r2SCAN+U run on V5Ba5O14 (space group C2, monoclinic) finished: second-order elastic constant C11 = 178 GPa, second-order elastic constant C12 = 67.9 GPa, second-order elastic constant C13 = 58.6 GPa, second-order elastic constant C22 = 177 GPa, second-order elastic constant C23 = 59.0 GPa, second-order elastic constant C33 = 219 GPa
r2SCAN run on Ga3Cu5La2 (space group Ibam, orthorhombic) finished: g(EF) = 0.72 per eV per atom
r2SCAN run on CoTi6Se2 (space group P-62m, hexagonal) finished: E_form = -0.70 eV per atom
r2SCAN run on KHf2As3O12 (space group R-3c, rhombohedral) finished: E_form = -2.31 eV per atom
r2SCAN run on Pt5Sc (space group C2/m, monoclinic) finished: absorptive part of the interband relative permittivity at 0.5 eV = 114, absorptive part of the interband relative permittivity at 0.75 eV = 65, absorptive part of the interband relative permittivity at 1 eV = 47, absorptive part of the interband relative permittivity at 1.25 eV = 37, absorptive part of the interband relative permittivity at 1.5 eV = 33, absorptive part of the interband relative permittivity at 2 eV = 24
r2SCAN run on Ga2Pt3Sc (space group P63/mmc, hexagonal) finished: hyperbolic bandwidth = 0.00 eV, mean interband ε″ (800–2500 nm) = 35
r2SCAN run on Be13Tb (space group Fm-3c, cubic) finished: Tb 5d projected DOS at the Fermi level (states/eV per Tb atom) = 0.58
r2SCAN+rVV10 run on AsPS4 (space group P-1) finished: E_form = -0.24 eV per atom
r2SCAN run on NdLa2Rb3O6 (space group C2/m, monoclinic) finished: cell volume per atom = 19.5 Å^3/atom
r2SCAN shifted to the HSE06 gap run on CrY3Se6 (space group Pnnm, orthorhombic) finished: refractive index in the long-wavelength limit = 3.02, high-frequency relative permittivity = 9.15, real part of the complex refractive index at 589 nm = 3.46, birefringence Δn at long wavelengths = 0.082, Δn(589 nm) = 0.176, energy at which direct absorption first reaches 1 per micrometre = 1.47 eV
r2SCAN+U+rVV10 run on Fe2PoCl8 (space group C2/m, monoclinic) finished: me* = 1.60 m₀
r2SCAN run on Al4Au2Pd3 (space group C2/m, monoclinic) finished: absorptive part of the interband relative permittivity at 0.5 eV = 92, absorptive part of the interband relative permittivity at 0.75 eV = 68, absorptive part of the interband relative permittivity at 1 eV = 18, absorptive part of the interband relative permittivity at 1.25 eV = 8.2, absorptive part of the interband relative permittivity at 1.5 eV = 5.0, absorptive part of the interband relative permittivity at 2 eV = 5.9